Simulation summary

With ωB97X-V, we obtain for the transition state for gas-phase ligand exchange between ReCl5 and BH3 to give ReHCl4 and BH2Cl (triplet PES, step 2/2) a boron–chlorine distance for the bond that the reaction forms of 1.77 Å and a Mayer bond index of the B-Cl bond that the reaction creates of 1.16.

With ωB97X-D3(BJ), we obtain for the gas-phase TS for protolytic formation of BCl2OC(CH3)(O) from BCl3 and CH3C(O)OH with release of HCl (singlet PES) a breaking boron–chlorine bond distance of 2.35 Å, a B-Cl Mayer bond order (breaking bond) of 0.47, a breaking hydrogen–oxygen bond distance of 1.42 Å, a H-O Mayer bond order (breaking bond) of 0.24, a forming B–O bond length of 1.42 Å and a BO_Mayer(B–O) of the forming bond of 1.10.